{"formula": "amorphous SiO2 with 4.1 OH per nm²", "case": "reaction OH* + CF3COOH → O2CCF3* + H2O (surface group's replacement), 1.45 nm² cell", "xc": "transition-state theory on HSE06-D3(BJ)//r²SCAN+rVV10", "remark": "not checked against measurements; one patch of a glass that a learned potential made", "log10(rate/s⁻¹) per free site from the gas at 1 Torr, 100 °C": -3.9, "log10(rate/s⁻¹) per free site from the gas at 1 Torr, 200 °C": -3.3, "log10(rate/s⁻¹) per free site from the gas at 1 Torr, 300 °C": -2.9, "log10(rate/s⁻¹) per free site from the gas at 1 Torr, 400 °C": -2.6, "log10 k_ads→TS (k in s⁻¹) at 100 °C": -3.8, "log10 k_ads→TS (k in s⁻¹) at 200 °C": -0.6}
{"formula": "otherwise hydrogen-terminated Ge(001) 2x1 surface", "case": "reaction SiHCl3(g) → SiHCl2* + Cl* (dissociative adsorption) at the two atoms of one dimer (bare Ge and bare Ge), 2.56 nm² cell", "xc": "transition-state theory on r²SCAN+rVV10", "remark": "this method missed its lab check on barriers", "log10(rate/s⁻¹) per free site from the gas at 1 Torr, 300 °C": 0.5, "log10(rate/s⁻¹) per free site from the gas at 1 Torr, 400 °C": 0.6, "log10(rate/s⁻¹) per free site from the gas at 1 Torr, 500 °C": 0.7, "log10 k_ads→TS (k in s⁻¹) at 300 °C": 8.6, "log10 k_ads→TS (k in s⁻¹) at 400 °C": 9.1, "log10 k_ads→TS (k in s⁻¹) at 500 °C": 9.4}
{"formula": "Si(111), with one H on each top Si atom", "case": "etch step (*Si)3Si(NH2) + H2O(g) → (*Si)2Si(NH2)(OH) + *SiH (H2O breaking the Si-Si back bond), 1.15 nm² cell", "xc": "transition-state theory on HSE06-D3(BJ)//r²SCAN+rVV10", "remark": "r2SCAN+rVV10 missed its lab check on barriers", "log10(r/s⁻¹) for barrier crossing per vacant site from the gas at 1 Torr and 25 °C": -27.3, "log10(r/s⁻¹) for barrier crossing per vacant site from the gas at 1 Torr and 250 °C": -14.9, "log10(r/s⁻¹) for barrier crossing per vacant site from the gas at 1 Torr and 600 °C": -8.2, "log10 of the elementary-step rate constant in s⁻¹ from the adsorbed state at T = 25 °C": -22.0, "log10 of the elementary-step rate constant in s⁻¹ from the adsorbed state at T = 250 °C": -8.1}
{"formula": "otherwise hydrogen-terminated Si(001) 2x1 surface", "case": "reaction SiH3CH3(g) → SiH2CH3* + H* (dissociative adsorption; SiH2CH3 goes to the Ge atom and H to the Si atom) at the two atoms of one dimer (bare Si and bare Ge), 2.36 nm² cell", "xc": "transition-state theory on HSE06-D3(BJ)//r²SCAN+rVV10", "remark": "r2SCAN+rVV10 missed its lab check on barriers", "log10(rate/s⁻¹) per free site from the gas at 1 Torr, 400 °C": 3.3, "log10(rate/s⁻¹) per free site from the gas at 1 Torr, 600 °C": 2.9, "log10(rate/s⁻¹) per free site from the gas at 1 Torr, 800 °C": 2.8, "log10(rate/s⁻¹) per free site from the gas at 1 Torr, 1000 °C": 2.7, "log10 k_ads→TS (k in s⁻¹) at 400 °C": 9.4, "log10 k_ads→TS (k in s⁻¹) at 600 °C": 9.9}
{"formula": "β-Si3N4(0001) with 6.0 NH2 and 6.0 NH per nm²", "case": "reaction N-H* + SiH3(NSi2H6) → N-SiH2(NSi2H6)* + H2 (first ligand exchange), 1.50 nm² cell", "xc": "transition-state theory on r²SCAN+rVV10", "remark": "this method missed its lab check on barriers", "log10(rate/s⁻¹) per free site from the gas at 1 Torr, 100 °C": -9.7, "log10(rate/s⁻¹) per free site from the gas at 1 Torr, 200 °C": -7.9, "log10(rate/s⁻¹) per free site from the gas at 1 Torr, 300 °C": -6.7, "log10(rate/s⁻¹) per free site from the gas at 1 Torr, 400 °C": -5.9, "log10 k_ads→TS (k in s⁻¹) at 100 °C": -3.2, "log10 k_ads→TS (k in s⁻¹) at 200 °C": -0.2}
{"formula": "otherwise H-covered (0001) surface of 4H-SiC", "case": "reaction N2(g) → N2* (addition to dangling bonds; one N atom bonds to each site) at two neighbouring top atoms (bare Si and bare Si), 0.98 nm² cell", "xc": "transition-state theory on HSE06-D3(BJ)//r²SCAN+rVV10", "remark": "r2SCAN+rVV10 missed its lab check on barriers; a spin crossing wasn't calculated; its electronic state is in doubt", "log10(rate/s⁻¹) per free site from the gas at 1 Torr, 1100 °C": 3.5, "log10(rate/s⁻¹) per free site from the gas at 1 Torr, 1350 °C": 3.6, "log10(rate/s⁻¹) per free site from the gas at 1 Torr, 1600 °C": 3.7}